Simulation summary

Q: What does r²SCAN give for HfTi4N4 [I4/m]?
A: The unscreened Drude plasma energy is 4.16 eV, the unscreened plasma energy (minimum over polarisation directions) is 3.99 eV, the lowest plasmon frequency is 12.48 eV, the Q_LSP (−ε′/ε″) at 633 nm is 0.33, the solar energy absorption of an opaque layer is 36 % and the visible light transmission (VLT) through a 10 nm film is 24 %.

Task: estimate the r²SCAN result for trigonal Ti3MnC2As2 [P3m1, #156].
Answer: unscreened Drude plasma energy 3.03 eV, unscreened plasma energy (minimum over polarisation directions) 2.94 eV, lowest plasmon frequency 20.98 eV, solar energy absorption of an opaque layer 47 %, visible light transmission (VLT) through a 10 nm film 26 % and spectral width of the hyperbolic regime 0.00 eV

Q: What does r²SCAN give for monoclinic HfZr4O [C2/c, #15]?
A: The unscreened Drude plasma energy is 2.16 eV, the unscreened plasma energy (minimum over polarisation directions) is 1.81 eV, the lowest plasmon frequency is 15.84 eV, the solar energy absorption of an opaque layer is 42 %, the visible light transmission (VLT) through a 10 nm film is 19 % and the spectral width of the hyperbolic regime is 0.00 eV.

Q: What does r²SCAN give for tetragonal Sr2Au4Zn3Ga [P-4m2, #115]?
A: The unscreened Drude plasma energy is 4.66 eV, the unscreened plasma energy (minimum over polarisation directions) is 3.46 eV, the lowest plasmon frequency is 8.54 eV, the Q_LSP (−ε′/ε″) at 633 nm is 0.78, the solar energy absorption of an opaque layer is 27 % and the visible light transmission (VLT) through a 10 nm film is 27 %.